| formula | symmetry | method | calculated energy gap [eV] |
|---|---|---|---|
| Bi₃Hf₄Sb₅ | Fmm2, orthorhombic | DFT-r2SCAN | 0.00 |